First-principles data

Crystal & System & Theory & Remark & Shortest Ir-Ir bond distance [Å] & Largest bonded Ir–Ir distance [Å] & Ir(surface)-Cl(adsorbate) bond distance [Å] & Ir(surface)-W(adsorbate) bond distance [Å] \\
\hline
adsorbate-free Ir(111) & surface Ir atom (bonded to 9 Ir, and to Cl and W of the adsorbate; 0.1 Å above the adsorbate-free surface's top heavy atom; one of 2 alike) beside the adsorbed product of the step WCl4* → WCl3* + Cl* (earlier: WCl5 dissociates at its bond to Cl), adsorption density 0.98 nm⁻² & r²SCAN+rVV10 & the product may have lower forms & 2.71 & 2.81 & 2.40 & 3.12 \\